| Crystal | Symmetry | Functional | Result |
|---|---|---|---|
| hexagonal ruthenium | P6₃/mmc | r²SCAN | ΔH_f 0.1 eV atom⁻¹ |
| Ca3Mn2O8 | R-3m | HSE06 | theoretical bandgap energy 3.5 eV |
| hexagonal Cu₃Ca₂Ge | P6₃/mmc | r²SCAN | R(450 nm) 54 %; R(550 nm) 49 %; R(633 nm) 52 %; R(650 nm) 54 % |
| monoclinic TcLa₂O₆ | P2₁/c | r²SCAN | hole effective density of states (Nv) at 300 K 2.3e+20 cm⁻³; E(VB) − E(VB−1) in the spin channel of the valence-band maximum 0.00 eV; E_VBM − E_VBM(opposite spin) 1.68 eV |